DFT results

formula & space group & case & functional & remark & result \\
\hline
CH$_{2}$* ⟶ CH* + H* at the Al-terminated (110) facet of γ-phase TiAl & - & - & rev-vdW-DF2 & not checked against measurements & energy of reaction with all species adsorbed separately -0.37 eV \\
amorphous In-Ga-Zn-O (In:Ga:Zn = 2:1:3) & - & O atom (bonded to 2 In, 1 Ga and 1 Zn; 2.73 Å from the defect) at interstitial H (charge +1; as a hydroxyl; nearest metals Zn at 2.3 Å, Zn at 2.4 Å, Ga at 2.5 Å, In at 2.9 Å and In at 2.9 Å) & LAK on r²SCAN geometries & such values missed their lab check; a learned potential made the glass & C_Q(¹⁷O) 3.20 MHz \\
rutile SnO$_{2}$ & P4$_{2}$/mnm, #136 & $\mathrm{Zn_{Sn}}$, net charge -2 per defect, number density 1 x 10^20/cm^3, scattering by free charge carriers excluded & HSE06 (partly with r²SCAN force constants) + T-matrix and Boltzmann transport & the same calculation in r2SCAN missed its lab check on dopants that give free carriers; the change in the bonds probably reaches beyond the atoms calculated & mode-averaged phonon scattering rate at 1.5 THz due solely to defect-induced mass disorder 0.15 ns⁻¹; mode-averaged phonon scattering rate at 2 THz due solely to defect-induced mass disorder 0.53 ns⁻¹; mode-averaged phonon scattering rate at 3 THz due solely to defect-induced mass disorder 3.5 ns⁻¹; mode-averaged phonon scattering rate at 4 THz due solely to defect-induced mass disorder 19 ns⁻¹; mode-averaged phonon scattering rate at 6 THz due solely to defect-induced mass disorder 34 ns⁻¹; mode-averaged phonon scattering rate at 8 THz due solely to defect-induced mass disorder 25 ns⁻¹ \\
gas-phase dissociative ionization e⁻ + Si(NH2)(OMe)3 → Si(NH2)(OMe)2⁺ + OCH3 + 2 e⁻ & - & - & ωB97M-V//ωB97X-D3(BJ) & not checked against measurements & 0 K thermochemical limit for the reaction 11.01 eV \\
clean NiSi(010) (Pnma setting, b the shortest axis) & - & surface Si atom (bonded to 4 Ni and Si, and to O of the adsorbate; 0.1 Å above the adsorbate-free surface's top heavy atom; one of 2 alike) beside intact adsorbed Mo(CO)6, adsorption density 0.89 nm⁻² & r²SCAN ΔSCF on r²SCAN+rVV10 geometries & its lab check passed, but had no case like this; the thin slab distorts; the surface is metastable, as it has a lower form; at best metastable, as a reacted form is lower; a bond of the surface opens & Si 2p3/2 core-level binding energy (CLBE, Fermi-level reference, aligned to one measured peak) 99.83 eV; Si 2p3/2 core-level shift with respect to the substrate line 0.26 eV; initial-state contribution to the substrate-referenced silicon 2p3/2 binding-energy shift 0.12 eV; core-hole screening contribution to the Si 2p3/2 BE shift relative to the substrate signal 0.14 eV \\
bare CoSi$_{2}$(111) slab whose topmost trilayer is Si–Co–Si & - & N atom (bonded to 2 C and Hf) of intact adsorbed Hf(NMe2)4, adsorption density 0.91 nm⁻² & r²SCAN on r²SCAN+rVV10 geometries & the hole is probably overscreened in this small cell & net Bader charge of the core-ionized nitrogen atom, core-hole charge included -1.18 e; adsorbate Bader electron gain in the core-hole state (overstates charge transfer) 0.67 \\
a-InGaZnO$_{4}$ (low density, 4.75 g/cc) & - & O atom (bonded to 3 In and 1 Zn at 2.09 to 2.23 Å), pristine structure from quench run 5 & r²SCAN with semicore states & such values missed their lab check; a learned potential made the glass; the sign means little, as η is near 1 & C_Q(¹⁷O) 1.89 MHz \\
(10$\bar{1}$0)-oriented AlN whose outermost Al atoms each carry one NH$_{2}$ and whose outermost N atoms each carry one H & - & Al atom (in CH5AlN; bonded to N and C, and to 2 N of the surface) of the adsorbed product of the step N-AlMe2* + NH3 → N-AlMe(NH2)* + CH4 (earlier: AlMe3 monomer binds at N-H and loses Me as CH4), adsorption density 1.08 nm⁻² & HSE06 ΔSCF on r²SCAN+rVV10 geometries & its lab check passed, but had no case like this; the product may have lower forms & Al 2p3/2 core-level shift with respect to the substrate line -0.10 eV \\
one Ga atom filling a single W vacancy 1.2 Å beneath the Si-terminated (112) facet of tetragonal-phase WSi$_{2}$ & - & Ga does not stay on-site when relaxed & r²SCAN+rVV10 on rescaled rev-vdW-DF2 geometries & the same calculation in rev-vdW-DF2 missed its lab check on pure metals & ΔE for host + GaH$_{3}$(g) → host with Ga in place of one W + 3/2 H$_{2}$(g) + W(s) 0.90 eV; energy of segregation from the corresponding site 5.1 Å deep to this site (negative if favorable) -1.06 eV \\
layered hexagonal (held flat) Al0.75Sc0.25N with B on 4.17% of the cation sites & - & stress-free, one quasi-random Al34Sc12B2N48 cell & r²SCAN+rVV10 & - & effective CN of Al 4.4; mean bond length of aluminum atoms 1.953 Å; effective CN of Sc 4.8; mean bond length of scandium atoms 2.103 Å; effective CN of B 3.0; mean bond length of boron atoms 1.574 Å \\
short-circuited TiN(111)/Pca2_1-Hf$_{0.5}$Zr$_{0.5}$O$_{2}$(001)/TiN(111) heterostructure with each electrode terminated by its Ti plane & - & 8 cation planes thick, ordered alloy, rock-salt TiN strained to fit the film, abrupt single-domain model, polarization counted from cubic fluorite, with Ti in place of all the outermost cations at its top interface, polarized toward the top interface & LDA on r²SCAN+rVV10 geometries & not checked against measurements; sensitive to spin; the film became distorted at an interface; the reference film became distorted at an interface & top-interface n-type SBH change from its stoichiometric value 0.15 eV \\
hydroxyl-terminated α-Al$_{2}$O$_{3}$(0001) at a bridging OH coverage of 15.3 nm⁻² & - & adsorbed atomic O, adsorption density 0.73 nm⁻² & r²SCAN on r²SCAN+rVV10 geometries & - & adsorbate-induced vacuum level shift relative to the adsorbate-free surface 0.54 eV \\
perovskite CaTiO3 with 6 Y for Ca and 6 Al for Ti in 8 formula units & - & one quasi-random cell, stress-free, space group Pm, pseudocubic axes a ≤ b ≤ c & r²SCAN+rVV10 & not checked against measurements; the perovskite cell's tilts and polarity may come from its cation order; includes local shifts around the defects & mean Ti polar displacement along the a axis 0.000 Å; average Ti polar off-centering along b 0.045 Å; average Ti polar off-centering along c 0.035 Å; P$_{ionic}$ from formal oxidation states 1.1 μC/cm² \\
Mo(110) whose terrace holds 3.6 F atoms per nm² & - & etch step *MoO2 + *F → MoO2F(g) (the Mo is an adatom, and takes F from the terrace), simulation cell with a 1.12 nm² cross-section parallel to the surface & r²SCAN+rVV10 & - & ΔE$_{ZPE}$ for the activation barrier -0.02 eV \\
Co & Fm$\bar{3}$m, #225 & interstitial B diffusion, FM, at the highest saddle point for 3D diffusion, B coordinated by 6 Co & RPBE & - & net Bader charge of boron -0.12 e; V$_{Bader}$(B) 7.0 Å3; local magnetic moment on B 0.11 μB; net magnetic moment change vs. the perfect lattice -2.5 μB \\
near-interface Ga dangling bond backed by three N, HfO$_{2}$ on GaN(0001) & - & 0.7 Å into the GaN from interface 1, the Ga face, (0001), of GaN against HfO2, total charge 0, reaction: Ga• + H2 → Ga-H + H & LC-ωPBE & one path at one site in one model; the end was held apart, and is no minimum; the released atom ends up bonded, not free; not checked against measurements & total-energy change from initial to final state 0.73 eV \\